Computed values

crystal  case  method  mean d_Ge-Ge to the surface prior to the kick [angstrom]
(2×1)-reconstructed germanium (100) surface with one hydrogen atom bonded to each dimer atom  recoil ejection of Ge from the surface, out-of-plane outward kick to Ge, surface bonds 4 Ge-Ge, 2.72 Å below the highest atom, 1.28 nm² cell, T 0 K  r2SCAN meta-GGA  2.46